Computed values

Pd5TlTe (P4/mmm)
functional: r²SCAN
ε″ (interband, 0.5 eV): 69
ε″ (interband, 0.75 eV): 47
ε″ (interband, 1 eV): 35
ε″ (interband, 1.25 eV): 34
ε″ (interband, 1.5 eV): 39
ε″ (interband, 2 eV): 21

SrAuGa (P6₃/mmc)
functional: r²SCAN
ε″ (interband, 0.5 eV): 47
ε″ (interband, 0.75 eV): 17
ε″ (interband, 1 eV): 8.5
ε″ (interband, 1.25 eV): 11
ε″ (interband, 1.5 eV): 15
ε″ (interband, 2 eV): 11

Ca3AgGe3 (C2/m)
functional: r²SCAN
ε″ (interband, 3 eV): 15
ε″ (interband, 5 eV): 6.3

Zr6PdSn2 (P-62m)
functional: r²SCAN
ε″ (interband, 3 eV): 12
ε″ (interband, 5 eV): 8.8

Nb3Mo5 (Imm2)
functional: r²SCAN
ε″ (interband, 0.5 eV): 77
ε″ (interband, 0.75 eV): 47
ε″ (interband, 1 eV): 39
ε″ (interband, 1.25 eV): 37
ε″ (interband, 1.5 eV): 33
ε″ (interband, 2 eV): 28

Y4Mg5 (I4/mmm)
functional: r²SCAN
ε″ (interband, 0.5 eV): 82
ε″ (interband, 0.75 eV): 58
ε″ (interband, 1 eV): 39
ε″ (interband, 1.25 eV): 33
ε″ (interband, 1.5 eV): 26
ε″ (interband, 2 eV): 15

Ca₂Pt₃CuGa₄ (P4̄m2)
functional: r²SCAN
ε″ (interband, 0.5 eV): 103
ε″ (interband, 0.75 eV): 66
ε″ (interband, 1 eV): 43
ε″ (interband, 1.25 eV): 29
ε″ (interband, 1.5 eV): 21
ε″ (interband, 2 eV): 12

Li₂YScAg₂In₂ (P4̄m2)
functional: r²SCAN
ε″ (interband, 3 eV): 16
ε″ (interband, 5 eV): 8.3

Mg₂PdAg₅ (Pbam)
functional: r²SCAN
ε″ (interband, 3 eV): 7.2
ε″ (interband, 5 eV): 3.9

LaNi₂Cu₁₀ (Fmmm)
functional: r²SCAN
ε″ (interband, 3 eV): 13
ε″ (interband, 5 eV): 5.9

Ca₃MgRh (C2/m)
functional: r²SCAN
ε″ (interband, 0.5 eV): 80
ε″ (interband, 0.75 eV): 40
ε″ (interband, 1 eV): 23
ε″ (interband, 1.25 eV): 15
ε″ (interband, 1.5 eV): 11
ε″ (interband, 2 eV): 8.1

PdRh3Te8 (C2/m)
functional: r2SCAN+rVV10
ε″ (interband, 3 eV): 12
ε″ (interband, 5 eV): 4.3

Cu₂Mo₃Se₄ (P1̄)
functional: r²SCAN
ε″ (interband, 0.5 eV): 11
ε″ (interband, 0.75 eV): 7.9
ε″ (interband, 1 eV): 5.6
ε″ (interband, 1.25 eV): 3.6
ε″ (interband, 1.5 eV): 2.3
ε″ (interband, 2 eV): 7.5

LaZrGe₃ (P6₃/mmc)
functional: r²SCAN
ε″ (interband, 3 eV): 19
ε″ (interband, 5 eV): 9.4

YScGa (P6̄2m)
functional: r²SCAN
ε″ (interband, 0.5 eV): 35
ε″ (interband, 0.75 eV): 27
ε″ (interband, 1 eV): 21
ε″ (interband, 1.25 eV): 21
ε″ (interband, 1.5 eV): 24
ε″ (interband, 2 eV): 18

BaNiBiAs (P4/nmm)
functional: r2SCAN+rVV10
ε″ (interband, 0.5 eV): 56
ε″ (interband, 0.75 eV): 11
ε″ (interband, 1 eV): 7.0
ε″ (interband, 1.25 eV): 7.7
ε″ (interband, 1.5 eV): 6.8
ε″ (interband, 2 eV): 5.5

MoRh₅Pt₆ (Immm)
functional: r²SCAN
ε″ (interband, 3 eV): 16
ε″ (interband, 5 eV): 5.1

PdBi₂ (Fm3̄m)
functional: r2SCAN+rVV10
ε″ (interband, 0.5 eV): 131
ε″ (interband, 0.75 eV): 88
ε″ (interband, 1 eV): 32
ε″ (interband, 1.25 eV): 18
ε″ (interband, 1.5 eV): 15
ε″ (interband, 2 eV): 22

UTc2Cu (P4/mmm)
functional: r²SCAN
ε″ (interband, 3 eV): 23
ε″ (interband, 5 eV): 15

Mg3Cu8Sn (R3m)
functional: r²SCAN
ε″ (interband, 3 eV): 9.0
ε″ (interband, 5 eV): 4.9

BaAg₂Au₃ (Cmcm)
functional: r²SCAN
ε″ (interband, 0.5 eV): 37
ε″ (interband, 0.75 eV): 24
ε″ (interband, 1 eV): 30
ε″ (interband, 1.25 eV): 29
ε″ (interband, 1.5 eV): 26
ε″ (interband, 2 eV): 18

Ti₁₀NiSnSb₄ (I422)
functional: r²SCAN
ε″ (interband, 0.5 eV): 73
ε″ (interband, 0.75 eV): 50
ε″ (interband, 1 eV): 37
ε″ (interband, 1.25 eV): 31
ε″ (interband, 1.5 eV): 19
ε″ (interband, 2 eV): 14

AuAs₂ (Pnnm)
functional: r²SCAN
ε″ (interband, 3 eV): 17
ε″ (interband, 5 eV): 7.2

Y₂Zn₂Te (R3̄m)
functional: r²SCAN
ε″ (interband, 0.5 eV): 45
ε″ (interband, 0.75 eV): 35
ε″ (interband, 1 eV): 24
ε″ (interband, 1.25 eV): 20
ε″ (interband, 1.5 eV): 15
ε″ (interband, 2 eV): 6.3